Computed values

Q: What does r²SCAN give for LuNaF4 (P3) (temperature: 300)?
A: The max. principal κL (300 K, BTE, r2SCAN) is 2.62 W/m-K, the direction-averaged phonon thermal conductivity of the isotopically pure crystal at 300 K from the Boltzmann transport equation with r2SCAN is 2.34 W/m-K, the four-phonon (4ph) share of scattering among the phonons responsible for heat transport at 300 K from the Peierls–Boltzmann equation in r2SCAN is 6.0 %, the mean free path above which phonons carry half of the heat at 300 K (Boltzmann transport, r²SCAN) is 17.8 nm, the BTE-calculated LTC along the a axis at 300 K using r2SCAN is 2.20 W/m-K and the lattice contribution to the thermal conductivity along b at 300 K (Boltzmann transport, r2SCAN meta-GGA) is 2.20 W/m-K.

Q: What does r²SCAN give for the Ni2BaP8(110) surface (I4/mmm) (non-spin-polarized) (remark: perhaps lowered by a distortion)?
A: The surface formation energy is 0.2 J m-2.